Formula, Symmetry, System, Functional, "S (600 K, doping 1e+18 cm⁻³) [uV/K]", "S (600 K, doping 1e+19 cm⁻³) [uV/K]", "S (600 K, doping 1e+20 cm⁻³) [uV/K]", "S (600 K, doping 1e+21 cm⁻³) [uV/K]"
BaTiV2O8, P-3m1, electrons, r²SCAN + spin-orbit coupling, -698, -500, -305, -129